Relaxed structures from a DFT study of Mg on Ga's site next to a vacancy of Ga in GaN (P63mc)

They can include metastable forms and reference structures, such as a clean host or a free molecule. Learned potentials proposed many of the starting structures, and made any amorphous part.

A periodic cell (Ga76MgN78, charge -1, net moment 1 μB), relaxed in HSE06:
155
Lattice="11.1438 -2.7574 5.1846 -1.592 -8.2721 10.3692 6.3679 -5.5148 -10.3692" pbc="T T T"
N 7.954 -6.432 -8.418
Ga 6.366 -7.358 -7.782
N 6.365 -7.359 -5.823
N 9.547 -7.351 -5.825
N 12.706 -7.357 -5.778
N 4.78 -4.592 -5.822
Ga 6.413 -9.198 -5.184
Ga 4.798 -6.407 -5.183
Ga 7.963 -6.433 -5.184
Ga 11.14 -6.433 -5.171
N 6.354 -9.184 -3.233
N 9.553 -9.202 -3.226
N 12.733 -9.213 -3.221
N 15.908 -9.21 -3.215
N 4.775 -6.42 -3.237
N 7.958 -6.442 -3.24
N 11.14 -6.442 -3.22
N 3.181 -3.671 -3.242
N 6.379 -3.637 -3.19
Ga 4.784 -10.142 -2.57
Ga 7.951 -10.106 -2.593
Ga 11.147 -10.142 -2.603
Ga 14.314 -10.139 -2.605
Ga 9.553 -7.358 -2.588
Ga 12.736 -7.363 -2.604
Ga 15.906 -7.355 -2.604
Ga 6.368 -7.341 -2.589
Ga 4.775 -4.57 -2.573
Ga 7.996 -4.595 -2.583
N 4.76 -4.553 -0.656
N 8.059 -4.63 -0.676
N 6.314 -12.864 -0.646
N 11.165 -10.198 -0.641
N 4.766 -10.102 -0.629
N 7.926 -10.071 -0.642
N 14.324 -10.143 -0.636
N 9.573 -7.392 -0.639
N 12.748 -7.398 -0.642
N 3.195 -7.333 -0.633
N 6.366 -7.323 -0.642
N 11.194 -4.644 -0.633
N 3.229 -1.817 -0.646
Ga 4.734 -11.955 -0.003
Ga 11.013 -12.037 0.01
Ga 7.845 -11.893 0.01
Ga 6.346 -9.15 -0.003
Ga 9.558 -9.22 -0.011
Ga 12.721 -9.222 0.008
Ga 11.158 -6.454 -0.004
Ga 4.785 -6.372 -0.009
Ga 7.989 -6.417 -0.014
Ga 14.32 -6.438 -0.007
Ga 3.199 -3.666 -0.004
Mg 6.467 -3.644 0.02
Ga 1.597 -0.912 -0.009
Ga 14.607 -11.844 0.123
N 9.542 -14.695 1.946
N 11.132 -11.954 1.94
N 6.361 -9.18 1.949
N 9.561 -9.194 1.939
N 1.593 -6.43 1.947
N 4.775 -6.413 1.946
N 7.967 -6.428 1.946
N 4.763 -11.95 1.954
N 7.933 -11.944 1.957
N 14.328 -11.94 1.97
N 3.182 -9.182 1.952
N 12.737 -9.194 1.955
N 11.148 -6.443 1.955
N 3.179 -3.668 1.953
N 6.373 -3.652 2.028
N 9.564 -3.687 1.957
Ga 6.349 -12.866 2.597
Ga 9.538 -12.866 2.598
Ga 12.714 -12.924 2.578
Ga 4.767 -10.11 2.574
Ga 7.963 -10.105 2.567
Ga 11.145 -10.121 2.584
Ga 14.327 -10.083 2.617
Ga 3.189 -7.34 2.577
Ga 6.369 -7.33 2.569
Ga 9.549 -7.349 2.584
Ga 12.737 -7.346 2.594
Ga 1.595 -4.594 2.58
Ga 4.796 -4.567 2.589
Ga 7.961 -4.575 2.594
Ga 11.142 -4.592 2.583
Ga 3.187 -1.834 2.587
Ga 6.401 -1.816 2.602
N 6.356 -12.867 4.549
N 9.555 -12.87 4.539
N 1.602 -10.121 4.533
N 4.774 -10.114 4.524
N 7.987 -10.121 4.5
N 11.152 -10.107 4.532
N 9.544 -7.351 4.546
N 3.19 -7.35 4.529
N 6.367 -7.349 4.522
N 12.734 -7.341 4.547
N 1.607 -4.594 4.537
N 11.157 -4.6 4.548
N 14.323 -15.643 4.563
N 12.735 -12.835 4.561
N 4.772 -4.601 4.554
N 7.967 -4.612 4.574
Ga 12.726 -14.703 5.139
Ga 6.396 -9.206 5.097
Ga 7.965 -11.951 5.17
Ga 4.779 -11.934 5.198
Ga 11.144 -11.943 5.188
Ga 14.317 -11.932 5.186
Ga 3.181 -9.186 5.154
Ga 9.56 -9.195 5.171
Ga 12.736 -9.181 5.181
Ga 1.598 -6.436 5.176
Ga 4.773 -6.438 5.167
Ga 7.947 -6.447 5.193
Ga 11.14 -6.434 5.18
Ga 3.197 -3.675 5.185
Ga 6.367 -3.677 5.178
Ga 9.556 -3.678 5.185
N 6.44 -9.246 6.999
N 12.73 -14.71 7.128
N 7.978 -11.973 7.095
N 11.141 -11.947 7.139
N 3.181 -9.175 7.106
N 9.574 -9.191 7.107
N 4.761 -6.458 7.121
N 1.569 -6.419 7.125
N 11.132 -6.437 7.139
N 7.912 -6.483 7.191
Ga 4.84 -10.026 7.68
Ga 6.315 -7.486 7.711
Ga 9.552 -12.87 7.792
Ga 12.731 -12.872 7.762
Ga 1.604 -10.103 7.762
Ga 7.994 -10.143 7.799
Ga 11.143 -10.112 7.785
Ga -0.02 -7.353 7.765
Ga 9.546 -7.38 7.761
Ga 3.145 -7.34 7.772
N 4.937 -9.219 9.504
N 5.61 -8.035 9.499
N 8.095 -10.204 9.652
N 11.181 -10.108 9.731
N 9.575 -7.376 9.723
N 2.999 -7.258 9.718
Ga 7.992 -11.927 10.348
Ga 11.151 -11.95 10.357
Ga 9.509 -9.252 10.362
Ga 3.15 -9.055 10.382
N 11.153 -11.95 12.322
N 9.546 -9.193 12.321
N 6.355 -9.19 12.479
Ga 7.91 -10.099 12.922

A periodic cell (Ga76MgN78, net moment 2 μB), relaxed in HSE06:
155
Lattice="11.1438 -2.7574 5.1846 -1.592 -8.2721 10.3692 6.3679 -5.5148 -10.3692" pbc="T T T"
N 7.968 -6.433 -8.417
Ga 6.379 -7.358 -7.778
N 6.374 -7.354 -5.824
N 9.55 -7.359 -5.823
N 12.732 -7.364 -5.836
N 4.774 -4.599 -5.824
Ga 6.371 -9.19 -5.187
Ga 11.156 -6.487 -5.154
Ga 4.78 -6.43 -5.189
Ga 7.96 -6.433 -5.184
N 14.33 -6.542 -3.256
N 6.371 -9.19 -3.235
N 9.55 -9.195 -3.229
N 12.722 -9.208 -3.229
N 15.937 -9.215 -3.232
N 4.781 -6.435 -3.234
N 7.959 -6.434 -3.231
N 11.139 -6.443 -3.222
N 3.181 -3.686 -3.221
N 6.357 -3.676 -3.234
Ga 4.782 -10.109 -2.599
Ga 7.958 -10.113 -2.597
Ga 11.14 -10.117 -2.592
Ga 14.329 -10.103 -2.6
Ga 6.368 -7.355 -2.594
Ga 9.546 -7.359 -2.589
Ga 12.748 -7.363 -2.588
Ga 15.918 -7.368 -2.599
Ga 4.77 -4.596 -2.594
Ga 7.936 -4.598 -2.588
N 4.803 -10.114 -0.651
N 3.198 -7.341 -0.651
N 6.371 -12.869 -0.639
N 7.967 -10.11 -0.645
N 11.147 -10.112 -0.633
N 14.333 -10.107 -0.646
N 6.373 -7.353 -0.639
N 9.551 -7.353 -0.638
N 12.733 -7.355 -0.635
N 4.78 -4.592 -0.639
N 7.956 -4.596 -0.637
N 11.13 -4.601 -0.626
N 3.185 -1.836 -0.647
Ga 4.78 -11.949 0
Ga 7.957 -11.946 -0.011
Ga 11.147 -11.949 -0.013
Ga 14.335 -11.941 -0.012
Ga 3.255 -9.151 0.036
Ga 6.384 -9.19 0.004
Ga 9.552 -9.189 -0.01
Ga 12.745 -9.186 -0.012
Ga 4.791 -6.424 0.005
Ga 7.963 -6.432 0.001
Ga 11.147 -6.438 0.003
Ga 14.325 -6.418 -0.002
Ga 3.193 -3.667 -0.003
Ga 6.369 -3.675 0
Ga 9.548 -3.678 0.005
Ga 1.596 -0.92 -0.005
N 9.557 -14.71 1.938
N 7.961 -11.944 1.943
N 14.336 -11.942 1.939
N 9.555 -9.189 1.943
N 12.746 -9.192 1.94
N 3.28 -9.138 1.931
N 11.151 -11.951 1.969
N 4.779 -11.948 1.953
N 6.397 -9.189 1.955
N 1.603 -6.429 1.964
N 4.79 -6.412 1.955
N 7.964 -6.431 1.955
N 11.145 -6.439 1.958
N 3.19 -3.671 1.953
N 6.373 -3.672 1.953
N 9.55 -3.679 1.955
Ga 9.552 -12.87 2.539
Ga 12.749 -12.872 2.549
Ga 11.151 -10.106 2.539
Ga 6.366 -12.865 2.585
Ga 4.789 -10.099 2.588
Ga 7.97 -10.109 2.588
Ga 14.335 -10.107 2.583
Ga 3.205 -7.358 2.601
Ga 6.37 -7.35 2.589
Ga 9.553 -7.351 2.589
Ga 12.739 -7.355 2.591
Ga 1.602 -4.59 2.596
Ga 4.783 -4.587 2.593
Ga 7.961 -4.594 2.592
Ga 11.145 -4.597 2.591
Ga 3.189 -1.835 2.589
Ga 6.371 -1.838 2.583
N 14.348 -15.644 4.533
N 9.344 -12.984 4.471
N 12.972 -13.002 4.472
N 6.358 -12.867 4.543
N 4.777 -10.108 4.548
N 7.955 -10.103 4.548
N 11.145 -9.858 4.466
N 6.367 -7.349 4.546
N 9.546 -7.339 4.545
N 12.743 -7.348 4.548
N 1.594 -4.595 4.548
N 4.775 -4.596 4.547
N 7.961 -4.592 4.546
N 11.151 -4.603 4.546
N 1.589 -10.109 4.612
N 3.187 -7.349 4.554
Ga 12.74 -14.784 5.219
Ga 4.759 -11.944 5.179
Ga 7.91 -11.914 5.213
Ga 3.166 -9.198 5.184
Ga 6.351 -9.182 5.186
Ga 9.5 -9.162 5.213
Ga 12.794 -9.174 5.217
Ga 1.595 -6.437 5.187
Ga 4.772 -6.435 5.187
Ga 7.951 -6.424 5.186
Ga 11.148 -6.435 5.187
Ga 3.183 -3.685 5.187
Ga 6.366 -3.687 5.19
Ga 9.563 -3.69 5.188
N 7.925 -11.942 7.145
N 3.188 -9.188 7.15
N 6.366 -9.189 7.14
N 9.531 -9.166 7.144
N 1.591 -6.436 7.142
N 4.772 -6.438 7.142
N 7.954 -6.429 7.138
N 11.151 -6.439 7.139
N 11.064 -11.906 7.336
Mg 12.785 -12.895 7.74
Ga 9.498 -12.88 7.788
Ga 1.587 -10.111 7.758
Ga 4.772 -10.11 7.772
Ga 7.953 -10.106 7.788
Ga 11.13 -10.06 7.785
Ga -0.004 -7.355 7.775
Ga 3.182 -7.356 7.776
Ga 6.366 -7.351 7.775
Ga 9.548 -7.332 7.779
N 4.779 -10.112 9.726
N 7.962 -10.111 9.734
N 11.141 -10.097 9.74
N 3.187 -7.351 9.736
N 6.371 -7.352 9.733
N 9.554 -7.348 9.729
Ga 11.154 -11.956 10.362
Ga 3.185 -9.197 10.352
Ga 6.369 -9.196 10.359
Ga 9.552 -9.187 10.372
N 11.133 -11.944 12.329
N 6.37 -9.197 12.31
N 9.55 -9.188 12.321
Ga 7.964 -10.114 12.956

A periodic cell (Ga76MgN78, charge -2, net moment 2 μB), relaxed in HSE06:
155
Lattice="11.1438 -2.7574 5.1846 -1.592 -8.2721 10.3692 6.3679 -5.5148 -10.3692" pbc="T T T"
N 7.968 -6.43 -8.416
Ga 6.381 -7.357 -7.779
N 6.368 -7.353 -5.824
N 9.538 -7.385 -5.818
N 12.722 -7.369 -5.837
N 4.766 -4.597 -5.825
Ga 6.369 -9.19 -5.191
Ga 4.778 -6.429 -5.19
Ga 7.97 -6.425 -5.195
Ga 11.139 -6.402 -5.193
N 14.326 -6.544 -3.259
N 6.368 -9.191 -3.236
N 9.545 -9.202 -3.231
N 12.719 -9.21 -3.232
N 15.935 -9.214 -3.233
N 11.132 -6.451 -3.227
N 4.781 -6.433 -3.235
N 7.956 -6.436 -3.233
N 3.178 -3.685 -3.221
N 6.352 -3.673 -3.233
Ga 4.773 -10.106 -2.598
Ga 7.956 -10.115 -2.594
Ga 11.137 -10.119 -2.592
Ga 14.324 -10.102 -2.6
Ga 6.368 -7.352 -2.595
Ga 9.549 -7.36 -2.597
Ga 12.736 -7.359 -2.597
Ga 15.915 -7.366 -2.6
Ga 4.767 -4.593 -2.593
Ga 7.943 -4.593 -2.602
N 4.802 -10.11 -0.651
N 3.2 -7.329 -0.651
N 6.37 -12.865 -0.641
N 7.967 -10.111 -0.645
N 11.145 -10.112 -0.643
N 14.328 -10.105 -0.646
N 9.548 -7.358 -0.64
N 12.729 -7.357 -0.638
N 6.372 -7.35 -0.639
N 4.784 -4.585 -0.638
N 7.956 -4.596 -0.641
N 11.127 -4.605 -0.632
N 3.192 -1.822 -0.648
Ga 4.776 -11.946 0.001
Ga 7.963 -11.948 0.007
Ga 11.14 -11.943 0.013
Ga 14.329 -11.94 -0.011
Ga 6.384 -9.19 0.005
Ga 9.557 -9.195 0.007
Ga 12.734 -9.189 0.003
Ga 3.237 -9.139 0.028
Ga 4.78 -6.421 0.002
Ga 7.964 -6.433 0.001
Ga 11.143 -6.439 0.001
Ga 14.319 -6.421 -0.001
Ga 3.191 -3.658 -0.001
Ga 6.371 -3.67 -0.001
Ga 9.55 -3.678 -0.004
Ga 1.597 -0.917 -0.002
N 9.559 -14.705 1.938
N 7.964 -11.944 1.945
N 14.332 -11.942 1.939
N 9.559 -9.194 1.945
N 12.743 -9.194 1.941
N 3.281 -9.136 1.927
N 4.779 -11.948 1.953
N 11.144 -11.946 1.954
N 6.398 -9.188 1.954
N 1.606 -6.42 1.959
N 4.792 -6.41 1.955
N 7.966 -6.431 1.954
N 11.144 -6.439 1.958
N 3.193 -3.663 1.955
N 6.375 -3.671 1.951
N 9.55 -3.677 1.952
Ga 6.379 -12.858 2.601
Ga 12.722 -12.856 2.559
Ga 4.79 -10.096 2.586
Ga 7.98 -10.114 2.6
Ga 14.324 -10.103 2.587
Ga 3.195 -7.351 2.587
Ga 6.372 -7.352 2.589
Ga 9.556 -7.367 2.605
Ga 12.735 -7.366 2.606
Ga 1.603 -4.592 2.586
Ga 4.781 -4.584 2.592
Ga 7.961 -4.595 2.594
Ga 11.144 -4.6 2.59
Ga 3.198 -1.824 2.603
Ga 6.364 -1.829 2.587
Ga 9.56 -12.863 2.662
Ga 11.151 -10.116 2.664
N 14.343 -15.643 4.535
N 12.979 -13.004 4.468
N 6.341 -12.861 4.549
N 9.45 -12.943 4.523
N 4.778 -10.105 4.547
N 7.96 -10.107 4.549
N 11.164 -9.981 4.524
N 3.184 -7.351 4.549
N 6.365 -7.352 4.545
N 1.586 -4.602 4.545
N 4.772 -4.602 4.546
N 7.954 -4.589 4.547
N 11.15 -4.599 4.546
N 1.592 -10.113 4.615
N 9.535 -7.332 4.552
N 12.762 -7.323 4.554
Ga 12.719 -14.773 5.211
Ga 8.004 -11.965 5.168
Ga 4.766 -11.945 5.176
Ga 3.17 -9.199 5.18
Ga 6.377 -9.198 5.179
Ga 9.592 -9.222 5.169
Ga 12.713 -9.201 5.177
Ga 1.589 -6.44 5.178
Ga 4.772 -6.44 5.181
Ga 7.957 -6.431 5.182
Ga 11.147 -6.448 5.176
Ga 3.177 -3.685 5.183
Ga 6.356 -3.677 5.186
Ga 9.559 -3.689 5.185
N 7.922 -11.945 7.137
N 3.187 -9.186 7.147
N 6.365 -9.188 7.138
N 9.531 -9.162 7.137
N 1.588 -6.437 7.137
N 4.77 -6.439 7.136
N 7.949 -6.425 7.138
N 11.15 -6.435 7.137
N 11.073 -11.91 7.369
Mg 12.782 -12.894 7.737
Ga 9.5 -12.88 7.757
Ga 1.587 -10.11 7.759
Ga 4.773 -10.107 7.771
Ga 7.963 -10.111 7.764
Ga 11.131 -10.062 7.754
Ga -0.006 -7.355 7.774
Ga 3.181 -7.355 7.777
Ga 6.364 -7.352 7.773
Ga 9.546 -7.34 7.766
N 4.779 -10.107 9.725
N 7.96 -10.11 9.726
N 11.138 -10.098 9.734
N 3.187 -7.345 9.726
N 6.367 -7.349 9.728
N 9.55 -7.346 9.726
Ga 11.15 -11.957 10.347
Ga 3.187 -9.181 10.368
Ga 6.37 -9.191 10.359
Ga 9.551 -9.188 10.362
N 11.131 -11.944 12.324
N 6.369 -9.193 12.308
N 9.548 -9.187 12.318
Ga 7.958 -10.109 12.956

A periodic cell (Ga76MgN78, charge -3, net moment 1 μB), relaxed in HSE06:
155
Lattice="11.1438 -2.7574 5.1846 -1.592 -8.2721 10.3692 6.3679 -5.5148 -10.3692" pbc="T T T"
N 7.954 -6.455 -8.411
Ga 6.359 -7.355 -7.782
N 9.542 -7.358 -5.821
N 12.697 -7.358 -5.819
N 6.363 -7.348 -5.825
N 4.767 -4.598 -5.817
Ga 6.372 -9.196 -5.181
Ga 9.537 -9.201 -5.167
Ga 4.773 -6.431 -5.183
Ga 7.954 -6.433 -5.188
Ga 11.128 -6.434 -5.181
N 6.38 -9.176 -3.24
N 9.569 -9.151 -3.22
N 12.736 -9.188 -3.227
N 15.912 -9.195 -3.23
N 4.785 -6.438 -3.228
N 7.963 -6.424 -3.231
N 11.148 -6.418 -3.23
N 3.211 -3.705 -3.225
N 6.379 -3.677 -3.239
Ga 4.776 -10.123 -2.595
Ga 7.955 -10.146 -2.604
Ga 11.134 -10.117 -2.6
Ga 14.328 -10.11 -2.593
Ga 6.375 -7.364 -2.591
Ga 9.558 -7.338 -2.588
Ga 12.736 -7.346 -2.59
Ga 15.929 -7.343 -2.602
Ga 4.789 -4.601 -2.597
Ga 7.966 -4.589 -2.596
N 4.773 -9.99 -0.671
N 11.143 -4.587 -0.652
N 7.971 -10.094 -0.633
N 11.15 -10.106 -0.637
N 14.325 -10.107 -0.639
N 3.168 -7.318 -0.637
N 6.385 -7.331 -0.636
N 9.559 -7.339 -0.633
N 12.734 -7.343 -0.636
N 4.789 -4.603 -0.638
N 7.964 -4.589 -0.642
N 3.21 -1.87 -0.639
N 6.45 -12.914 -0.387
Mg 4.734 -11.925 -0.089
Ga 11.17 -11.951 -0.003
Ga 14.348 -11.954 0.014
Ga 8.019 -11.937 -0.023
Ga 3.193 -9.175 -0.018
Ga 6.358 -9.188 -0.014
Ga 9.553 -9.182 -0.007
Ga 12.737 -9.182 0
Ga 4.78 -6.439 -0.004
Ga 7.966 -6.422 0.003
Ga 11.149 -6.409 0.016
Ga 14.328 -6.416 0.012
Ga 3.194 -3.69 -0.007
Ga 6.373 -3.674 0.002
Ga 1.607 -0.973 -0.023
N 3.179 -9.185 1.944
N 1.586 -6.432 1.949
N 9.536 -3.688 1.945
N 9.531 -14.709 1.953
N 4.768 -11.948 2.004
N 7.972 -11.946 1.959
N 11.145 -11.944 1.955
N 14.304 -11.898 1.95
N 6.366 -9.189 1.955
N 9.545 -9.197 1.953
N 12.726 -9.172 1.953
N 11.114 -6.455 1.962
N 4.771 -6.438 1.952
N 7.949 -6.436 1.958
N 3.185 -3.686 1.951
N 6.358 -3.683 1.958
Ga 6.351 -12.864 2.559
Ga 9.555 -12.869 2.587
Ga 12.751 -12.874 2.58
Ga 4.77 -10.127 2.58
Ga 7.952 -10.113 2.584
Ga 11.144 -10.106 2.584
Ga 14.32 -10.093 2.593
Ga 3.176 -7.357 2.596
Ga 6.36 -7.359 2.593
Ga 9.543 -7.358 2.59
Ga 12.732 -7.326 2.581
Ga 1.589 -4.598 2.598
Ga 4.771 -4.604 2.599
Ga 7.964 -4.591 2.596
Ga 11.168 -4.562 2.579
Ga 3.173 -1.845 2.593
Ga 6.349 -1.838 2.595
N 14.219 -15.679 4.514
N 6.375 -12.873 4.541
N 9.553 -12.867 4.544
N 12.732 -12.865 4.541
N 1.599 -10.106 4.532
N 7.958 -10.111 4.544
N 11.14 -10.108 4.54
N 3.184 -7.358 4.534
N 6.361 -7.359 4.547
N 9.542 -7.362 4.547
N 12.729 -7.344 4.543
N 1.589 -4.59 4.533
N 11.128 -4.605 4.549
N 4.777 -10.105 4.55
N 4.767 -4.602 4.552
N 7.94 -4.619 4.55
Ga 12.724 -14.721 5.169
Ga 7.957 -11.951 5.176
Ga 4.775 -11.95 5.164
Ga 11.15 -11.949 5.18
Ga 3.178 -9.187 5.187
Ga 6.362 -9.195 5.185
Ga 9.549 -9.196 5.186
Ga 12.726 -9.178 5.185
Ga 4.76 -6.444 5.2
Ga 7.951 -6.443 5.187
Ga 11.133 -6.43 5.177
Ga 6.36 -3.68 5.186
Ga 9.536 -3.667 5.172
Ga 1.579 -6.441 5.258
N 12.726 -14.704 7.135
N 7.965 -11.946 7.129
N 11.146 -11.939 7.13
N 3.198 -9.197 7.139
N 6.379 -9.195 7.138
N 9.556 -9.194 7.133
N 4.823 -6.44 7.146
N 7.975 -6.437 7.139
N 11.144 -6.438 7.131
N 1.748 -6.349 7.106
Ga 9.561 -12.855 7.782
Ga 12.738 -12.865 7.775
Ga 1.568 -10.089 7.761
Ga 4.775 -10.108 7.773
Ga 7.968 -10.111 7.785
Ga 11.145 -10.108 7.806
Ga 6.386 -7.357 7.783
Ga 9.561 -7.358 7.786
Ga 3.16 -7.34 7.763
N 4.783 -10.114 9.728
N 7.963 -10.113 9.719
N 11.143 -10.105 9.735
N 3.232 -7.359 9.733
N 6.391 -7.356 9.733
N 9.562 -7.347 9.72
Ga 7.971 -11.94 10.373
Ga 11.148 -11.928 10.442
Ga 3.186 -9.193 10.362
Ga 6.383 -9.197 10.38
Ga 9.564 -9.195 10.457
N 11.146 -12.117 12.291
N 6.309 -9.192 12.318
N 9.382 -9.093 12.302
Ga 7.968 -10.098 12.959
